Formula; Symmetry; Case; Theory; Remark; Result
B2 ZnY; Pm-3m, No. 221; +3% uniaxial deformation along [001]; MACE-MPA-0 (machine-learned potential); -; "E(ε) − E(0) 3.408 meV/atom; longitudinal stress in uniaxial tension (+) or compression (−) 1.523 GPa"
K; Im-3m; +1% uniaxial strain along [110]; MACE-MPA-0 (machine-learned potential); -; "E(ε) − E(0) 0.083 meV/atom; longitudinal stress in uniaxial tension (+) or compression (−) 0.036 GPa"
MgGeN2; P3m1; +3% biaxial strain in the (0001) plane, other dimensions held; PBE+D3; -; "E(ε) − E(0) 20.93 meV/atom; average in-plane normal stress (+ tensile, − compressive) 8.669 GPa"
CdO; Fm-3m, No. 225; [111] axis strained by +2.4%, remaining dimensions unchanged; PET-MAD-S 1.6 (machine-learned potential); -; "E(ε) − E(0) 5.044 meV/atom; longitudinal stress in uniaxial tension (+) or compression (−) 5.143 GPa"
orthorhombic OsB2; -; +2.4% equibiaxial strain in (010), other strain components zero; MACE-MPA-0 (machine-learned potential); -; "E(ε) − E(0) 22.41 meV/atom; average in-plane normal stress (+ tensile, − compressive) 15.44 GPa"
β-cristobalite SiO2; I-42d, No. 122; biaxially strained by -4.5% in the (110) plane; optB88-vdW; -; "E(ε) − E(0) 16.76 meV/atom; average in-plane normal stress (+ tensile, − compressive) -4.405 GPa"
Cu; Fm-3m; +0.8% biaxial strain in the (001) plane; GFN1-xTB (tight binding); -; "E(ε) − E(0) 0.249 meV/atom; average in-plane normal stress (+ tensile, − compressive) 0.351 GPa"
diamond cubic Sn; -; biaxially strained by +1.2% in the (111) plane; GFN1-xTB (tight binding); -; "E(ε) − E(0) 3.114 meV/atom; average in-plane normal stress (+ tensile, − compressive) 1.219 GPa"
rutile GeO2; P42/mnm; +0.5% biaxial strain in the (001) plane; PBE+D3(BJ); -; "E(ε) − E(0) 0.484 meV/atom; average in-plane normal stress (+ tensile, − compressive) 1.574 GPa"
H2CdO2; P-3m1, No. 164; biaxially strained by -1% in the (0001) plane; PBEsol+D3; -; "E(ε) − E(0) 0.928 meV/atom; average in-plane normal stress (+ tensile, − compressive) -1.612 GPa"
AlScN2; P4/nmm, No. 129; +2.4% equibiaxial strain in (001), other strain components zero; PET-OMat-S (machine-learned potential); -; "E(ε) − E(0) 15.47 meV/atom; average in-plane normal stress (+ tensile, − compressive) 9.476 GPa"
MoP; P-6m2; -1.5% uniaxial strain along [1-100]; PET-OMAD-S (machine-learned potential); -; "E(ε) − E(0) 2.125 meV/atom; longitudinal stress in uniaxial tension (+) or compression (−) -3.276 GPa"
SrGaSiH; P3m1; +2% biaxial strain in the (0001) plane, other dimensions held; PET-MAD-S 1.6 (machine-learned potential); -; "E(ε) − E(0) 7.421 meV/atom; average in-plane normal stress (+ tensile, − compressive) 3.024 GPa"
ZnMgSe2; R-3m, No. 166; shear strain of +2.25% between the [11-20] and [0001] directions; SevenNet-l3i5 (machine-learned potential); -; "E(ε) − E(0) 0.339 meV/atom; τ_shear 0.261 GPa"
BeO; P4_2/mnm, No. 136; shear strain of +0.75% between the [100] and [001] directions; DFT-r2SCAN; -; "E(ε) − E(0) 0.174 meV/atom; τ_shear 1.039 GPa"
wurtzite LiI; -; shear strain of +3% between the [11-20] and [0001] directions; PBE+SOC; -; "E(ε) − E(0) 0.351 meV/atom; τ_shear 0.111 GPa"
zinc-blende GaAs; F-43m; -1% biaxial strain in the (001) plane; DFT-PBE; -; "E(ε) − E(0) 1.595 meV/atom; average in-plane normal stress (+ tensile, − compressive) -1.090 GPa"
cubic ScN; -; +2.25% equibiaxial strain in (001), other strain components zero; DFT-r2SCAN; -; "E(ε) − E(0) 17.54 meV/atom; average in-plane normal stress (+ tensile, − compressive) 10.30 GPa"
ZnBeSeTe; P3m1, No. 156; biaxially strained by +0.75% in the (0001) plane; PET-MAD-S 1.6 (machine-learned potential); -; "E(ε) − E(0) 1.066 meV/atom; average in-plane normal stress (+ tensile, − compressive) 0.976 GPa"
T2-Al2MgC2; P-3m1, No. 164; biaxially strained by +0.8% in the (11-20) plane; PET-OMat-S (machine-learned potential); -; "E(ε) − E(0) 1.168 meV/atom; average in-plane normal stress (+ tensile, − compressive) 2.157 GPa"
zinc blende CdS; -; biaxially strained by -2.25% in the (111) plane; Stillinger-Weber (force field); -; "E(ε) − E(0) 11.31 meV/atom; average in-plane normal stress (+ tensile, − compressive) -3.350 GPa"
InAlP2; P-4m2; +0.8% uniaxial strain along [110]; PET-OMat-S (machine-learned potential); -; "E(ε) − E(0) 0.360 meV/atom; longitudinal stress in uniaxial tension (+) or compression (−) 0.593 GPa"
6H-SiC; P6_3mc, No. 186; +1.6% uniaxial deformation along [0001]; MEAM (force field); -; "E(ε) − E(0) 3.922 meV/atom; longitudinal stress in uniaxial tension (+) or compression (−) 7.491 GPa"
γ-TiAl; P4/mmm; +1.5% biaxial strain in the (001) plane; DFT-r2SCAN; doubtful; E(ε) − E(0) 4.239 meV/atom
β-Mg2Si; -; [110] axis strained by -2.25%, remaining dimensions unchanged; DFT-r2SCAN; -; "E(ε) − E(0) 4.449 meV/atom; longitudinal stress in uniaxial tension (+) or compression (−) -3.057 GPa"
tetragonal SrC2; I4/mmm, No. 139; +1% uniaxial deformation along [110]; DFT-PBE; -; "E(ε) − E(0) 0.409 meV/atom; longitudinal stress in uniaxial tension (+) or compression (−) 0.791 GPa"
hexagonal close-packed Re; -; biaxially strained by +3% in the (10-10) plane; EAM (force field); -; "E(ε) − E(0) 51.30 meV/atom; average in-plane normal stress (+ tensile, − compressive) 18.14 GPa"
AlBP2; P-4m2, No. 115; -2% uniaxial deformation along [100]; PET-OMAD-S (machine-learned potential); -; "E(ε) − E(0) 3.589 meV/atom; longitudinal stress in uniaxial tension (+) or compression (−) -3.656 GPa"
Al3Pt2; P-3m1, No. 164; +1% uniaxial deformation along [0001]; MEAM (force field); -; "E(ε) − E(0) 1.201 meV/atom; longitudinal stress in uniaxial tension (+) or compression (−) 2.322 GPa"
fluorite-type In2Au; -; biaxially strained by +2% in the (111) plane; RPBE; doubtful; E(ε) − E(0) 5.288 meV/atom
Al3NP2; P3m1; +1.6% biaxial strain in the (11-20) plane; DFT-r2SCAN; -; "E(ε) − E(0) 5.737 meV/atom; average in-plane normal stress (+ tensile, − compressive) 3.308 GPa"
SiGe; P-3m1, No. 164; +3.6% uniaxial deformation along [0001]; GFN1-xTB (tight binding); -; "E(ε) − E(0) 11.96 meV/atom; longitudinal stress in uniaxial tension (+) or compression (−) 4.489 GPa"